Within r2SCAN meta-GGA, Zn_Al in cubic AlRhRuTi (F-43m) (1 out of 8) is found to have a lattice constant a of 6.048 Å, a mean distance from the doped site to its 8 nearest neighbours of 2.638 Å and a change in volume per atom of -0.002 %.
orthorhombic Cd4Pd3 (Immm) was studied in PET-OMat-S (machine-learned potential), where its volume equals 18.2 Å³/atom.
Al_Ge (next to 3 Ge and 1 Sn) in monoclinic Ge4Si3Sn7 (Cm) (1 out of 12) was studied in r2SCAN meta-GGA, where its lattice constant a equals 7.416 Å, its lattice constant b equals 4.282 Å, its lattice constant c equals 24.97 Å, its mean distance from the doped site to its 4 nearest neighbours equals 2.598 Å and its change in volume per atom equals -0.144 %.
The (1 1 0) facet of tetragonal Ga2Mg4N (I4_1/amd) (film thickness 4.5 Å) was studied in HSE12, where its computed band gap equals 0.00 eV.
Cl_O in monoclinic F5OSn2 (C2/m) (1 out of 4) was studied in r2SCAN meta-GGA, where its computed widest gap near the Fermi level equals 2.035 eV and its computed gap between filled and empty levels equals 0.000 eV.
The (010) surface of BiNbO4 (C2/c) (5.6 Å film) was studied in MACE-MPA-0 (machine-learned potential), where its surface energy equals 0.59 J/m2.
Within DFT (PBEsol), Vac_Sc^{0} (site 2 of 2) in rhombohedral InN5Sc4 (R-3m) (periodic cell with 30 atoms) (remark: doubtful: the moment doesn't fit the electron count, so bands are partly filled on this k-mesh) is found to have a net spin moment of the cell of 1.929 μB and a largest spin moment on one atom of 0.285 μB.
Al_Mg^{0} (site 2 of 2) in tetragonal AlMg3Pd12 (P4/mmm) (periodic cell with 32 atoms) was studied in r²SCAN-L, where its density of states within about 0.4 eV of the Fermi level equals 0.809 states/eV per atom.
The (0 0 1) facet of monoclinic Eu5Pd2 (C2/c) (film thickness 3.8 Å) was studied in DFT (PBEsol), where its mean distance to the nearest neighbour equals 2.903 Å, its distance between the film's outermost nuclei equals 3.582 Å and its shortest distance between two atoms equals 2.847 Å.
tetragonal Ba2BiCa2SSb (I4mm) was studied in r2SCAN meta-GGA, where its energy of formation equals -1.60 eV/atom.
Within r2SCAN meta-GGA, the (1 1 0) facet of cubic AsPdRu (F-43m) (film thickness 10.1 Å) is found to have a surface energy of 1.48 J/m2.
The (1 1 0) facet of monoclinic Cu2PdSc8 (C2/m) (film thickness 4.5 Å) was studied in PET-MAD-S 1.6 (machine-learned potential), where its surface energy equals 1.36 J/m2.